First-principles data

[optB88-vdW] RbZnP (space group P-6m2, #187): ΘD (elastic) = 319.6 K
[DFT (PBEsol)] ScAs (space group P63/mmc), on the lattice of ScSb: ΘD (elastic) = 334.1 K
[HSE06 hybrid DFT] HgZn4S3Se2 (space group Imm2): ΘD (elastic) = 271.2 K
[r2SCAN meta-GGA] Na2InAlS4 (space group I-4): ΘD (elastic) = 244.2 K
[MACE-MPA-0 (machine-learned potential)] InGa₃AsSb₃ (space group Amm2, #38): ΘD (elastic) = 226.8 K
[DFT (PBEsol)] Ba3Sr3Pb2SiGe3 (space group C2): ΘD (elastic) = 199.2 K
[DFT (PBEsol)] BaZrN₂ (space group R-3m, #166): ΘD (elastic) = 489.0 K
[WC] ScInTe₂ (space group P-3m1, #164): ΘD (elastic) = 197.7 K
[DFT (PBEsol)] BeCo₂Si (space group P4/mmm, #123): ΘD (elastic) = 681.6 K
[DFT (PBEsol)] Lu₂AlNbO₇ (space group Cm, #8): ΘD (elastic) = 375.7 K
[DFT (PBEsol)] BaNbP₂ (space group R-3m, #166): ΘD (elastic) = 362.2 K
[DFT (PBEsol)] Ba₂HfOS₃ (space group Immm, #71): ΘD (elastic) = 299.9 K
[DFT (PBEsol)] plutonium antimonide (space group Fm-3m, #225): ΘD (elastic) = 193.9 K
[MACE-MPA-0 (machine-learned potential)] MgPt2Si2 (space group Cmcm): ΘD (elastic) = 263.3 K
[DFT (PBEsol)] Cd₂HgS₃ (space group Cc, #9): ΘD (elastic) = 197.2 K
[r2SCAN meta-GGA] La₆O₆SeS₂ (space group P-31m, #162): ΘD (elastic) = 362.4 K